Calculations on the (010) facet of monoclinic ordered CdS0.2Te0.8 in Cm (4.5-Å-thick slab) with DFT-PBEsol yield a surface energy per unit area of 0.2 J m-2.

Calculations on a neutral S vacancy defect in a sheet of RuS (in the ruthenium-rich limit, using a cell of 36 atoms) with WC (remark: doubtful: it includes the strain energy of another functional's geometry) yield a ΔEf of 4.1 eV.

With MACE-MPA-0 (machine-learned potential), we obtain for the (100) facet of monoclinic TiNbCN in C2/m (8.7-Å-thick slab) a surface energy per unit area of 1.5 J m-2.

With DFT-r2SCAN, we obtain for the (001) facet of cubic Cr4AlTe8 in F-43m (5.5-Å-thick slab) an average nearest-neighbor distance of 2.640 Å, a film thickness (nucleus to nucleus) of 3.094 Å and a minimum interatomic distance of 2.618 Å.

With SOGGA, we obtain for a neutral As vacancy defect (site 6 of 6) in orthorhombic In2Ga5As6Sb in Imm2 (relative to the pure elements, supercell of 28 atoms) (remark: doubtful: it includes the strain energy of another functional's geometry) a ΔEf of 2.6 eV.

Calculations on the (010) facet of orthorhombic Y6Zn5Al in Cmmm (15.0-Å-thick slab) with DFT-HSE06 yield a work function φ of 3.6 eV.

Calculations on orthorhombic Sc2GaAlAs4 in Amm2 with DFT-r2SCAN yield a calculated electronic band gap of 0.9 eV.

Calculations on monoclinic ordered Fe8In0.5Ga0.5 in C2/m with DFT-PBEsol yield a DOS within ~0.4 eV of EF of 1.003 states/eV per atom, a spin polarization ratio near the Fermi energy of 8.87 %, a largest single-site spin moment (m_max) of 2.287 μ_B and an enthalpy of mixing ΔH_mix from the I4/mmm end members Fe8Ga and Fe8In of 8.096 meV atom⁻¹.